{"compound": "amorphous SiO2 with 4.1 OH per nm²", "system": "band of the Si-O stretch of OH bonded to Si (mixed with the bend of OH bonded to Si; motion of the slab's own bonds; the higher in wavenumber of 2 such; one mode per cell) at the reacting site before the step O-H* + O-SiH3* → (O)2SiH2* + H2 (earlier: SiH3(NiPr2) binds at O-H and loses NiPr2 as HNiPr2), 1.5 nm² cell", "method": "r²SCAN+rVV10", "remark": "such values missed their lab check in r2SCAN+rVV10; one small patch, and a learned potential made the glass", "harmonic normal-mode frequency [1/cm]": 1052, "harmonic frequency of the deuterated isotopologue (D replacing H) [1/cm]": 1018}
{"compound": "otherwise H-terminated Si(110)", "system": "band of the antisymmetric deformation of CH3 bonded to Ga (mixed with the antisymmetric deformation of CH3 bonded to Si; 4 modes per cell) at the reacting site after the step Ga(CH3)3(g) → Ga(CH3)2* + CH3* (at two bonded surface atoms (bare Si and bare Si)), 1.3 nm² cell", "method": "r²SCAN+rVV10", "remark": "the product may have lower forms", "harmonic vibrational frequency (intensity-weighted average) [1/cm]": 1437, "harmonic frequency of the deuterated isotopologue (D replacing H) [1/cm]": 1039}
{"compound": "hydroxylated monoclinic HfO2(-111), with 2.3 terminal OH and 2.3 bridging OH per nm²", "system": "band of the antisymmetric C-H stretch of CH3 bonded to S (2 modes per cell) at the reacting site after the step OH* + MeSO3H → O3SMe* + H2O, 1.3 nm² cell", "method": "GGA-PBEsol", "remark": "such values missed their lab check in r2SCAN+rVV10; the product may have lower forms", "harmonic vibrational frequency (intensity-weighted average) [1/cm]": 3092}
{"compound": "monoclinic zirconium(IV) oxide", "system": "germanium–nitrogen defect pair (Ge_Zr–N_O), charge +1, at a 3-fold site of O, C1 symmetry, local vibrational mode: the only one, mainly a stretch of O-N", "method": "RPBE at r²SCAN's lattice", "remark": "its lab check passed, but had no case like this", "mode frequency (harmonic) [1/cm]": 842}
{"compound": "β-phase Si3N4 (0001) surface with areal densities of 6.0 NH2/nm² and 6.0 NH/nm²", "system": "band of the wag of NH2 bonded to Hf and Si (the lower in wavenumber of 2 such; one mode per cell) at the reacting site after the step N-HfCl2(NH2)* + NH3 → N-HfCl(NH2)2* + HCl (earlier: HfCl4 binds at N-H and loses Cl as HCl, then NH3 replaces the grafted group's Cl with NH2, releasing HCl), 1.5 nm² cell", "method": "rev-vdW-DF2", "remark": "such values missed their lab check in r2SCAN+rVV10; the product may have lower forms", "harmonic normal-mode frequency [1/cm]": 822}
{"compound": "OH-terminated α-Al2O3(1-102) with 4.1 terminal OH nm⁻² and 4.1 bridging OH nm⁻²", "system": "band of the Si-O stretch of O bonded to Al and Si (mixed with the Al-O stretch of O bonded to Al and Si; one mode per cell) at the reacting site after the step O-H* + SiMe3(NMe2) → O-SiMe3* + HNMe2, 1.2 nm² cell", "method": "rev-vdW-DF2", "remark": "such values missed their lab check in r2SCAN+rVV10; the product may have lower forms", "harmonic normal-mode frequency [1/cm]": 932}
{"compound": "bare Mo(110) surface", "system": "band of the skeletal bend at CH bonded to two C and two Mo (the lower in wavenumber of 2 such; 2 modes per cell) at the reacting site before the step C5H5* + H* → CpH (earlier: CpH dissociates at a bond to H), 1.1 nm² cell", "method": "GGA-PBEsol", "remark": "such values missed their lab check in r2SCAN+rVV10", "harmonic vibrational frequency (intensity-weighted average) [1/cm]": 552}
{"compound": "hydrogen-terminated germanium (100)-(2×1) with one hydrogen atom at each end of every dimer", "system": "band of the N-C stretch of CH2 bonded to C and N (mixed with the N-C stretch of CH3 bonded to N; the lower in wavenumber of 2 such; one mode per cell) at the reacting site after the step Ge-H* + Hf(NEtMe)4 → Ge-Hf(NEtMe)3* + HNEtMe, 1.3 nm² cell", "method": "r²SCAN+rVV10", "remark": "the product may have lower forms", "harmonic normal-mode frequency [1/cm]": 1176}
{"compound": "Ru(0001), with a quarter layer of O in hcp hollows (2×2)", "system": "band of the symmetric Ru-C stretch of CH bonded to two C and Ru (one mode per cell) at the reacting site after the step RuCp2 → Ru(C5H5)* + C5H5*, 1.0 nm² cell", "method": "rev-vdW-DF2", "remark": "such values missed their lab check in r2SCAN+rVV10; another conformer than in r2SCAN+rVV10; the product may have lower forms", "harmonic normal-mode frequency [1/cm]": 334}
{"compound": "bare Ir(111)", "system": "band of the bend of CH bonded to two C and Co (mixed with the C-C stretch of CH bonded to two C and Co; the 3rd highest in wavenumber of 6 such; 2 modes per cell) at the reacting site after the step CoCp(CO)2 → Co(C5H5)(CO)* + CO*, 1.0 nm² cell", "method": "r²SCAN+rVV10", "remark": "such values missed their lab check in r2SCAN+rVV10; the product may have lower forms", "harmonic vibrational frequency (intensity-weighted average) [1/cm]": 1067}
{"compound": "a-InGaZnO4 with 6.9 surface OH sites per nm²", "system": "band of the antisymmetric Si-H stretch of SiH2 bonded to two O (one mode per cell) at the reacting site after the step O-SiH3* + H2O → O-SiH2(OH)* + H2 (earlier: SiH3(NiPr2) binds at O-H and loses NiPr2 as HNiPr2), 1.2 nm² cell", "method": "rev-vdW-DF2", "remark": "such values missed their lab check in r2SCAN+rVV10; one small patch, and a learned potential made the glass; the product may have lower forms", "harmonic normal-mode frequency [1/cm]": 2060}